DFT results

Within one-shot HSE06 on r2SCAN+rVV10 orbitals and geometries, a free-standing (101) film of 6 cation layers cut from tetragonal (P42/nmc) Hf0.5Zr0.5O2 (indexed on a 3.6 × 3.6 × 5.2 Å cell, Hf and Zr in alternate planes, bare, doped with 2 La for Hf and 1 O vacancy per 45 Å² cell, dopants in the second cation layer) (remark: not checked against measurements; the doped film is only metastable) is found to have a solution energy (taking up hexagonal La2O3 and giving off monoclinic HfO2) of -0.505 eV per La.

Within RPBE//rev-vdW-DF2, the step in which adsorbed CH$_{3}$C(O)NCH$_{2}$ and adsorbed O react to give adsorbed CH$_{3}$C(O)NCH and adsorbed OH on Ni(111) is found to have an activation barrier from the separately adsorbed reactants of 1.45 eV.

Within HSE06 on r2SCAN geometries, a Ga atom (bonded to 4 O; 2.40 Å from the defect) at an O vacancy holding two H (charge +2; as one H on metal and a hydroxyl; the missing O was bonded to 2 Ga and 1 Zn; nearest metals Ga at 1.8 Å, Ga at 1.9 Å, Zn at 2.1 Å, Ga at 2.5 Å and Ga at 3.7 Å) in amorphous In-Ga-Zn-O (In:Ga:Zn = 2:1:1) (remark: such values missed their lab check; a learned potential made the glass) is found to have a quadrupole coupling C_Q of ⁷¹Ga of -11.5 MHz.

the clean α-Al$_{2}$O$_{3}$(0001) surface with an adsorbed Cu_2 cluster (most stable cluster geometry obtained, surface reaction not included) was studied in rev-vdW-DF2 (remark: the same calculation in r2SCAN+rVV10 missed its lab check; the flat form isn't level), where its binding energy per atom against isolated adatoms (positive if bound) equals 1.05 eV, its energy to detach one atom as an isolated adatom equals 2.10 eV, its energy per atom relative to the bulk metal equals 1.48 eV and its binding energy per atom against free atoms (positive if bound) equals 2.12 eV.